First-principles data

formula	symmetry	system	theory	remark	result	lab value
Ba10HgO24PtV6	P3, No. 143	-	r²SCAN+U	-	energy above the lowest-energy combination of other phases 37 meV/atom	-
zirconium difluoride	P63/mmc, No. 194	-	r²SCAN+rVV10	-	bulk modulus B0 58 GPa	-
BaO8Te3	P42/m, No. 84	gap: G0W0	the Bethe-Salpeter equation (on r²SCAN's bands)	-	BSE-calculated electron–hole binding energy of the lowest-lying spin-singlet exciton 0.450 eV; energy of the first bright exciton relative to the lowest singlet exciton 206 meV; E(first non-dark singlet) − E(S1) 206 meV; total oscillator strength of the first bright excitonic transition 2.50 per nm³; first bright exciton's oscillator strength in its most strongly absorbed polarisation 7.5 per nm³; exciton singlet–triplet splitting 164.3 meV	-
Fe2KTe2	Cmmm, No. 65	-	DFT (r2SCAN)	-	shear modulus 16 GPa; tensile modulus 42 GPa	-
AlCo2Cu3O6	P-3m1, No. 164	gap: HSE06, wavelength: 248, period: 100, width: 27, height: 150	r²SCAN+U with the gap of HSE06, with independent particles	-	film RI at 248 nm 2.77; extinction coefficient k of the film at 248 nm 1.59	-
ordered Mg0.375Cd0.625Sb	P1, No. 1	-	hybrid DFT (HSE06)	-	theoretical band-gap energy 0.75 eV	-
NaLiV2Mo2O12	P1	-	HSE06, on the structure from r²SCAN+rVV10, of the electrons alone, at long wavelengths	-	refractive index n (HSE06) 2.217; HSE06 birefringence 0.447	-
Mn2FeH5	P4/nmm	-	DFT (r2SCAN)	-	bulk modulus B0 89 GPa	-
BeLiSb	F-43m, No. 216	-	DFT (r2SCAN)	-	ion-clamped dielectric constant (r²SCAN) 11.49	-
Bi5In5Sn2	C2/m, No. 12	-	Meep, on r²SCAN+rVV10	-	WGP ER (λ = 193 nm) 3.1 dB; transmission of the wire grid at 193 nm 28 %	-
MgMo2N6W	R3m, No. 160	-	hybrid DFT (HSE06)	-	theoretical band-gap energy 1.50 eV	-
SiS2	I4122	(100) surface	DFT (r2SCAN)	-	surface energy 0.25 J/m^2	-
CoO8SnTa2	Cmcm, No. 63	-	r²SCAN+U	-	formation enthalpy -2.57 eV atom⁻¹	-
CaCu2Hf4Pt4SbScSn5	P3m1, No. 156	temperature: 300	Boltzmann equation in PET-MAD, on a structure that the potential relaxed and DFT didn't	-	relative coherence contribution to the lattice thermal conductivity at 300 K (BTE, machine-learned potential) 3.80 %; relative contribution of four-phonon processes to the scattering of heat-carrying modes at 300 K, from the Boltzmann transport equation with a machine-learned potential 6.7 %; phonon mean free path at which the normalized cumulative κL reaches 0.5 (BTE with an MLFF, T = 300 K) 28.0 nm; lattice thermal conductivity along the a axis at 300 K from the Boltzmann transport equation with a machine learning interatomic potential 5.50 W/m-K; κL along b at 300 K (BTE, MLIP) 5.50 W/m-K; lattice thermal conductivity along the c axis at 300 K (BTE, MLIP) 2.07 W/m-K	-
HfN2Ta	Pbcm, No. 57	-	r²SCAN with the coupling to phonons	-	electronic heat capacity coefficient γel (r2SCAN functional) 3.82 mJ/(mol K²)	-
lanthanum cobaltite	R-3c, No. 167	-	hybrid DFT (HSE06)	-	net spin moment 0.00 μB per atom	LaCoO3 (perovskite, pseudocubic): saturation moment per atom = 0.7 μB (10 K, per Co, at 25 kOe in plane; epitaxial film, tensile-strained on SrTiO3/Si(100), SQUID magnetometry)
Ba2BiCdO6	R-3, No. 148	-	r²SCAN+rVV10	-	mass density 7.54 g/cm^3; energy above the lowest-energy combination of other phases 60 meV/atom; cohesive energy per atom 4.46 eV atom⁻¹; DOS at EF 0.36 per eV per atom	-
LaNaP4S12Sn2	P1, No. 1	-	at 0 K, r²SCAN	-	largest linear electro-optic coefficient at constant strain 23.58 pm/V; clamped n³r along the optimal direction 364.2 pm/V; maximum ratio of clamped n³r to the dielectric constant in the field direction 14.08 pm/V	-
Au15Cu30K14	P4/mmm, No. 123	-	DFT (PBEsol)	-	mean atomic volume 19.3 Å3/atom	-
ScAl2C2	P-3m1	-	r²SCAN+D4	-	shear modulus 136 GPa; tensile modulus 323 GPa	-
HfIrSn	P-62c	(11-23) surface	DFT (r2SCAN)	-	surface energy 1.58 J/m^2	-
Ag6ZnSi	P-6m2	-	r²SCAN, Reuss's bound at 300 K	-	bulk modulus (Reuss bound) at 300 K calculated with r²SCAN 90.6 GPa	-
Li3PbSb3Te7	R3	-	DFT (r2SCAN)	-	net spin moment 0.00 μB per atom	-
Pt2ScZn	Fm-3m, No. 225	-	DFT (r2SCAN)	-	mass density 13.11 g/cm^3; energy above the lowest-energy combination of other phases 61 meV/atom; cohesive energy per atom 5.19 eV atom⁻¹; DOS at EF 0.45 per eV per atom	-
NZr7	R-3, No. 148	-	DFT (r2SCAN)	-	mean atomic volume 21.0 Å3/atom	-
Co2Ni2Pt	I4/mmm	-	DFT (r2SCAN)	-	net spin moment 1.14 μB per atom	-
S6Th2Zr	P-62m, No. 189	-	r²SCAN+rVV10	-	net spin moment 0.00 μB per atom	-
HfO6Pb2Ti	P4mm, No. 99	-	DFT (r2SCAN)	-	bulk modulus B0 121 GPa	-
As7Cs2Li	R3m, No. 160	(11-23) facet	r²SCAN+rVV10	perhaps lowered by a distortion	surface energy 0.23 J/m^2	-
Al5Ta2Zn	P4/mmm, No. 123	spin-orbit: if heavy	Ziman's formula (on r²SCAN's electron-phonon coupling, with PBEsol's spin-orbit correction)	-	d ln ρe-ph/dT at T = 300 K (r2SCAN, SOC-corrected where applicable) 0.391 % per K	-
TiNb3	P2/m	-	anisotropic Eliashberg theory in r²SCAN	-	anisotropic Migdal–Eliashberg critical temperature Tc (r²SCAN, SOC-corrected where applicable) 15.6 K	-
BeLiP	P63mc, No. 186	(0001) facet	r²SCAN+rVV10	-	surface energy 0.65 J/m^2	-